Computed values

Compound, Symmetry, experimental value, Functional, Remark, Result
hexagonal close-packed Zn, -, -, HSE06+D3, "the same as without the splitting, since it has no polar mode", highest phonon at Γ with LO-TO splitting 161 cm⁻¹
chalcopyrite ZnSnP2, "I-42d, no. 122", -, r2SCANh, -, highest phonon at Γ with LO-TO splitting 368 cm⁻¹
Ta4AlC3 MAX phase, -, -, AM05, "the same as without the splitting, since it is a metal in AM05", highest phonon at Γ with LO-TO splitting 696 cm⁻¹
LiF, -, zone-centre LO phonon 637 cm⁻¹, r²SCAN, -, highest phonon at Γ with LO-TO splitting 673 cm⁻¹; LO phonon at Γ 673 cm⁻¹
3C-SiC, "F-43m, no. 216", "zone-centre LO phonon 962 cm⁻¹ (zincblende, 298 K)", r²SCAN, -, highest phonon at Γ with LO-TO splitting 979 cm⁻¹; LO phonon at Γ 979 cm⁻¹
clausthalite (PbSe), -, "zone-centre LO phonon 133 cm⁻¹ (NaCl type, 300 K)", GGA-PBE, -, highest phonon at Γ with LO-TO splitting 132 cm⁻¹; LO phonon at Γ 132 cm⁻¹
calcite-type FeBO3, -, -, HSE, -, highest phonon at Γ with LO-TO splitting 1394 cm⁻¹
211 MAX phase V2AlC, -, -, BEEF-vdW, "the same as without the splitting, since it is a metal in BEEF-vdW", highest phonon at Γ with LO-TO splitting 692 cm⁻¹
Ta2AlC MAX phase, P63/mmc, -, r²SCAN, "the same as without the splitting, since it is a metal in r²SCAN", highest phonon at Γ with LO-TO splitting 667 cm⁻¹
zinc-blende CdTe, F-43m, "zone-centre LO phonon 167 cm⁻¹ (single crystal, 293 K, polished on pitch, infrared reflectivity)", DFT-LDA, -, highest phonon at Γ with LO-TO splitting 167 cm⁻¹; LO phonon at Γ 167 cm⁻¹
wurtzite BeO, -, "zone-centre LO phonon 1085 cm⁻¹ (wurtzite, single crystal, A1)", r2SCAN0, -, highest phonon at Γ with LO-TO splitting 1146 cm⁻¹
tetragonal Na3SbS4, -, -, HSEsol, -, highest phonon at Γ with LO-TO splitting 415 cm⁻¹
c-BN, -, "zone-centre LO phonon 162 meV (zinc blende, approximate, Raman spectroscopy)", r2SCAN+rVV10, -, highest phonon at Γ with LO-TO splitting 1305 cm⁻¹; LO phonon at Γ 1305 cm⁻¹
cubic AlN, "F-43m, no. 216", zone-centre LO phonon 902 cm⁻¹ (zincblende), HSE, -, highest phonon at Γ with LO-TO splitting 917 cm⁻¹; LO phonon at Γ 917 cm⁻¹
zinc-blende AlP, "F-43m, no. 216", zone-centre LO phonon 501 cm⁻¹ (zincblende), HSE, -, highest phonon at Γ with LO-TO splitting 505 cm⁻¹; LO phonon at Γ 505 cm⁻¹
HoPO4, I41/amd, -, "PBEsol, harmonic, on the crystal relaxed again in that", -, highest phonon at Γ with LO-TO splitting 1164 cm⁻¹
Si, -, zone-centre LO phonon 63 meV (300 K), r2SCAN+D3, -, highest phonon at Γ with LO-TO splitting 524 cm⁻¹
orthorhombic PdSe2, Pbca, -, vdW-DF-cx, "the same as without the splitting, since it is a metal in vdW-DF-cx", highest phonon at Γ with LO-TO splitting 193 cm⁻¹
antimonselite (Sb2Se3), -, -, revPBE, it relaxed far from the starting structure, highest phonon at Γ with LO-TO splitting 228 cm⁻¹
rutile SnO2, P42/mnm, -, PBE0, -, highest phonon at Γ with LO-TO splitting 778 cm⁻¹
K3YF6, P21/c, -, r²SCAN, -, highest phonon at Γ with LO-TO splitting 470 cm⁻¹
monoclinic BiMnO3, "C2/c, no. 15", -, r2SCAN+U, with PBEsol+U's ε∞, highest phonon at Γ with LO-TO splitting 607 cm⁻¹
Ca(OH)2, P-3m1, -, r2SCAN+rVV10, -, highest phonon at Γ with LO-TO splitting 3774 cm⁻¹
scheelite-type BaMoO4, I41/a, -, r2SCAN+rVV10, -, highest phonon at Γ with LO-TO splitting 916 cm⁻¹
ilmenite-type MnTiO3, -, -, PBE0, -, highest phonon at Γ with LO-TO splitting 771 cm⁻¹
covellite CuS, -, -, r2SCAN+D3, "the same as without the splitting, since it is a metal in r²SCAN+D3", highest phonon at Γ with LO-TO splitting 461 cm⁻¹
ZnMn2O4, I41/amd, -, r2SCAN+D3, with HSE06's ε∞, highest phonon at Γ with LO-TO splitting 741 cm⁻¹
KEuGeS4, P21, -, BEEF-vdW, "the same as without the splitting, since it is a metal in BEEF-vdW", highest phonon at Γ with LO-TO splitting 383 cm⁻¹
chalcopyrite CuGaS2, -, -, GGA-PBEsol, -, highest phonon at Γ with LO-TO splitting 381 cm⁻¹
rock-salt EuSe, -, "zone-centre LO phonon 176 cm⁻¹ (cubic, 4.2 K, Raman scattering)", DFT-LDA, "the same as without the splitting, since it is a metal in LDA", highest phonon at Γ with LO-TO splitting 160 cm⁻¹
413 MAX phase AlTi4N3, -, -, rev-vdW-DF2, "the same as without the splitting, since it is a metal in rev-vdW-DF2", highest phonon at Γ with LO-TO splitting 611 cm⁻¹
inverse spinel NiFe2O4, "Imma, no. 74", -, optB86b-vdW, "the same as without the splitting, since it is a metal in optB86b-vdW", highest phonon at Γ with LO-TO splitting 614 cm⁻¹